Calculated properties

* BaCaZn (I4mm), (100) facet, t_film = 13.5 Å: DFT (LDA) surface energy 0.9 J/m²
* Cr4Se8Ti (P-3m1), point defect Bi_{Se} (4-fold site), 1 in every 16 substituted: DFT-r2SCAN substitution energy 1.8 eV